First-principles data

Ti₂SiAsTe₂, neutral As-on-Ti antisite in a sheet, supercell size: 24 atoms; PBEsol (remark: doubtful); work function Φ: 4.61 eV
LaCo₂P₂ (P4/nmm, tetragonal), (1 0 0)-oriented surface, thickness t = 6.0 Å; r2SCAN (remark: doubtful); work function Φ: 3.68 eV